SiC (space group F-43m), stretched along [111], otherwise unconstrained by r2SCAN meta-GGA => transverse strain ε⊥ orthogonal to [1-10] and the load under an applied tensile strain of 1% -0.1 %, transverse strain ε⊥ orthogonal to [1-10] and the load under an applied tensile strain of 2.5% -0.2 %, transverse strain ε⊥ orthogonal to [1-10] and the load under an applied tensile strain of 5% -0.3 %, transverse strain ε⊥ orthogonal to [1-10] and the load under an applied tensile strain of 7.5% -0.4 %, transverse strain ε⊥ orthogonal to [1-10] and the load under an applied tensile strain of 10% -0.4 %, transverse strain ε⊥ orthogonal to [1-10] and the load under an applied tensile strain of 12.5% -0.5 %
AlN (space group P63mc), ordered B-for-Al substitution (1 per 6 Al sites), hexagonal wurtzite, P31m-symmetric Al5BN6 cell with no net charge, stretched along [0001], free of lateral and shear stress by r2SCAN meta-GGA => transverse strain ε⊥ orthogonal to [2-1-10] and the load under an applied tensile strain of 1% -0.2 %, transverse strain ε⊥ orthogonal to [2-1-10] and the load under an applied tensile strain of 2.5% -0.4 %, transverse strain ε⊥ orthogonal to [2-1-10] and the load under an applied tensile strain of 5% -0.8 %, transverse strain ε⊥ orthogonal to [2-1-10] and the load under an applied tensile strain of 6.2% -1.0 %, transverse strain ε⊥ orthogonal to [2-1-10] and the load under an applied tensile strain of 7.5% -1.1 %, transverse strain ε⊥ orthogonal to [2-1-10] and the load under an applied tensile strain of 8.1% -1.2 %
GaAs (space group F-43m), stretched along [221], otherwise unconstrained by r2SCAN meta-GGA => transverse strain ε⊥ orthogonal to [1-10] and the load under an applied tensile strain of 1% -0.3 %, transverse strain ε⊥ orthogonal to [1-10] and the load under an applied tensile strain of 2.5% -0.8 %, transverse strain ε⊥ orthogonal to [1-10] and the load under an applied tensile strain of 5% -1.6 %, transverse strain ε⊥ orthogonal to [1-10] and the load under an applied tensile strain of 7.5% -2.3 %, transverse strain ε⊥ orthogonal to [1-10] and the load under an applied tensile strain of 10% -3.1 %, transverse strain ε⊥ orthogonal to [1-10] and the load under an applied tensile strain of 12.5% -3.9 %
Ru (space group P63/mmc), uniaxial tension along [2-1-10] superimposed on a constant hydrostatic pressure of 4 GPa, other stress components relaxed, stress and strain relative to the hydrostatic state by r2SCAN meta-GGA => transverse strain ε⊥ orthogonal to [0001] and the load under an applied tensile strain of 13.8% -3.9 %, transverse strain ε⊥ orthogonal to [0001] and the load under an applied tensile strain of 15% -4.4 %
Si (space group Fd-3m), ordered Se-for-Si substitution (1 per 16 Si sites), charge-neutral Si15Se cell with F-43m symmetry, under [111] uniaxial tensile stress, remaining stresses zero by r2SCAN meta-GGA (remark: the structure may change to another form before the highest stress) => [1-10] lateral strain at a longitudinal tensile strain of 15% -2.5 %, [1-10] lateral strain at a longitudinal tensile strain of 17.5% -2.6 %, [1-10] lateral strain at a longitudinal tensile strain of 18.8% -2.6 %, [1-10] lateral strain at a longitudinal tensile strain of 20% -2.6 %
Al (space group Fm-3m), uniaxial tension along [100] superimposed on a constant hydrostatic pressure of 8 GPa, other stress components relaxed, stress and strain relative to the hydrostatic state by r2SCAN meta-GGA => [010] lateral strain at a longitudinal tensile strain of 1% -0.3 %, [010] lateral strain at a longitudinal tensile strain of 2.5% -0.7 %, [010] lateral strain at a longitudinal tensile strain of 5% -1.4 %, [010] lateral strain at a longitudinal tensile strain of 7.5% -1.9 %, [010] lateral strain at a longitudinal tensile strain of 10% -2.4 %, [010] lateral strain at a longitudinal tensile strain of 12.5% -2.8 %